Compound; Space group; Functional; Calculated least direct gap [eV]
Sr2TaSbO6; R3; HSE; 4.42
SnPbSrF6; Aem2; r2SCAN+rVV10; 3.89